Calculated properties

Calculations on the reaction SiCl4(g) + H* → SiCl3* + HCl(g) (exchange with a surface group; the two bonds swap partners) at a surface Si atom on Si(111) with hydrogen termination (cell area 1.15 nm²) with r2SCAN+rVV10 (remark: not checked against measurements) yield a reactant adsorption energy (negative if bound) of -0.28 eV, a reaction energy with reactants and products at infinite separation of 0.55 eV, a ΔE (separated reactants → adsorbed products, before desorption) of 0.35 eV and a desorption energy of the gaseous byproduct of 0.20 eV.
Calculations on the etch step (*O)3Si(CH3) + H2O(g) → (*O)2Si(CH3)(OH) + *OH (H2O breaking the Si-O back bond) on hydroxylated (101) face of α-cristobalite (SiO2) bearing 4.9 Q³ silanols per nm² (cell area 1.63 nm²) with r2SCAN+rVV10 (remark: not checked against measurements) yield a reactant adsorption energy (negative if bound) of -0.61 eV, an energy change on forming the product from the separated reactants of -0.11 eV and a ΔEr for the best of the sites examined (separated reactants to product) of -0.19 eV.